Calculated properties

[r²SCAN+rVV10] pristine copper (111) substrate, Br atom (bonded to 3 Cu of the surface; one of 3 alike) of reacted SbBr3 (split into Sb (on Cu) and 3 × Br (on Cu)), coverage = 1.14/nm2 (remark: other products may be lower): d_min(Br_ads–Cu_surf) = 2.47 angstrom, max. Br-Cu bond length (adsorbate-substrate) = 2.55 angstrom, height relative to the topmost heavy atom of the surface before adsorption = 2.1 angstrom